r2SCAN+U shifted to the HSE06 gap predicts that Cu₂CoMn₃(PO₄)₆ [#1] has a refractive index at 589 nm (at 6° from c) of 2.13, a refractive index at 589 nm (at 53° from b) of 2.29 and a refractive index at 589 nm (at 17° from a) of 2.34.
r2SCAN+U predicts that Pu₂Br₄F [#166] has a permittivity at 633 nm (ε1) of 4.6 and a permittivity at 633 nm (ε2) of 0.28.
r2SCAN shifted to the HSE06 gap predicts that Na₂ZnGaF₈ [#65] has a computed onset above band gap of 0.01 eV, an onset of direct absorption at 10 per μm of 1.82 eV, a direct absorption at 589 nm of 5.0 per μm and an efficiency of an ideal solar cell 0.5 μm thick by direct absorption of 28.2 %.
r2SCAN+U+rVV10 gives C₄H₁₇MnN₃O₁₀S [#2] a hole mass (at 2° from b) of 3.3 m_e and a hole mass (at 9° from the normal to the bc plane) of 34 m_e.
DFT (r2SCAN) gives Ba4AgIn3 [P4/mmm] (remark: metallic, and in good metals electrons carry most of the heat) a bulk over shear modulus of 1.63, a longitudinal sound speed of 2.76 km/s, a transverse sound speed of 1.60 km/s, a mean sound speed of 1.78 km/s, a Debye temperature of 158 K and a minimum lattice thermal conductivity of 0.30 W/(m K).
DFT (r2SCAN) predicts that MgCdO2 [R-3m] has a gap slope with pressure of 28.3 meV/GPa, a computed gap slope with log volume of -4.36 eV, a computed least direct gap slope with log volume of -5.49 eV and a hydrostatic bulk modulus of 154 GPa.
DFT (r2SCAN) predicts that CePdSb₂ [#129] has a states at Fermi level with spin-orbit coupling of 0.78 per eV per atom.
DFT (r2SCAN) gives orthorhombic Bi₂WO₆ [#29] a field gradient Vzz (W) of -38.8 ×10²¹ V/m² and a field gradient's asymmetry (W) of 0.34.
r2SCAN+rVV10 predicts that Rb₂CaH₂Cl₂ [#139] has a mean electron effective mass of 1.00 m_e.
DFT (r2SCAN) predicts that Sc₃NiZn [#63] has a formation energy of -0.31 eV/atom.
r2SCAN+U predicts that Cu4MnCl6F [F-43m] has an electrons per atom (filled shells, F 2p) of 5.7 and a band centre from the Fermi level (filled shells, F 2p) of -6.00 eV.
r2SCAN shifted to the HSE06 gap gives K₂Ni₃Se₄ [#69] a refractive index at 589 nm (along a) of 3.02, a refractive index at 589 nm (along b) of 3.05 and a refractive index at 589 nm (along c) of 3.24.
DFT (r2SCAN) predicts that PdIn₆Sn₂ [#38] has a width of hyperbolic range of 0.00 eV and a mean interband ε2 from 800 to 2500 nm of 88.
r2SCAN+rVV10 predicts that C12H26Cl2N2O2 [P-1] has an elastic constant (C24) of -4.9 GPa, an elastic constant (C25) of 3.1 GPa, an elastic constant (C26) of -2.8 GPa, an elastic constant (C34) of -4.1 GPa, an elastic constant (C35) of 2.3 GPa and an elastic constant (C36) of -3.0 GPa.
DFT (r2SCAN) predicts that Sc₃Rh₄As₄ [#71] has an electrons per atom (filled shells, As 4p) of 3.7 and a band centre from the Fermi level (filled shells, As 4p) of -4.55 eV.
r2SCAN + SOC predicts that FrF₃ [#19] has a r2SCAN gap with the coupling of 2.65 eV.